Calculated properties

Co2FeGe (space group P4/mmm), (111) surface, slab: large by RPBE => C adsorption energy (RPBE) 2.68 eV, O adsorption energy (RPBE) 0.11 eV, RPBE adsorption energy of C relative to that of O 2.576 eV
Zr5Sn3Si (space group P63/mcm), (10-10) surface by RPBE => C adsorption energy (RPBE) 1.89 eV
NaInSe2 (space group I-42d), (110) surface by RPBE (remark: relaxed again to a c axis 14% longer than its try's) => C adsorption energy (RPBE) 5.06 eV
Ag2HgSiTe4 (space group #82), (110)-oriented surface by RPBE (remark: relaxed again to a volume 10% larger than its try's) => C adsorption energy (RPBE) 4.64 eV
SmPt2Zn3 (space group P6/mmm) by RPBE (remark: +3.05 eV on another face) => C adsorption energy (RPBE) 2.52 eV
YZr2N3 (space group #12) by RPBE => C adsorption energy (RPBE) 2.75 eV
Nb5Ga4 (space group #193), (10-10)-oriented surface by RPBE => C adsorption energy (RPBE) 0.94 eV
ordered In0.75Ga0.25Sb (space group #121), (102)-oriented surface by RPBE (remark: relaxed again to a volume 9% larger than its try's) => C adsorption energy (RPBE) 4.57 eV
gamma-MoC, (10-10)-oriented surface by RPBE => C adsorption energy (RPBE) 0.47 eV
LaAs5 (space group P21/m), (100) surface by RPBE => C adsorption energy (RPBE) 4.25 eV
NiP (space group #36) by RPBE (remark: +2.74 eV on another face) => C adsorption energy (RPBE) 3.03 eV
α-Fe6Ga5, (40-3)-oriented surface, slab: large by RPBE => C adsorption energy (RPBE) 1.74 eV, O adsorption energy (RPBE) -0.56 eV, RPBE adsorption energy of C relative to that of O 2.296 eV